DFT results

Formula & Space group & Case & Functional & Result \\
\hline
BaAuInGe2 & I4mm & - & r2SCAN & quadrupole asymmetry parameter for germanium 0.10 \\
Ag$_4$Au$_4$Ge & #139 & Au-197 Moessbauer spectrometry & r2SCAN & gold quadrupole splitting Δ -0.32 mm/s; principal EFG component V$_{zz}$ at the Au site -2.99 ×10²¹ V/m²; quadrupole asymmetry parameter for gold 0.14 \\